Formula, Space group, Method, Lowest optical phonon at the zone centre (negative if imaginary) [cm⁻¹]
Rb2CdF2Cl2, #139, WC, 52.96
ZrNb2Si2C5, #160, r2SCAN meta-GGA, 44.18
copper tantalum antimonide (CuTa2Sb3), #115, PET-OMat-S (machine-learned potential), 86.49
KRbAg2ZrTe4, #3, SevenNet-l3i5 (machine-learned potential), 25.13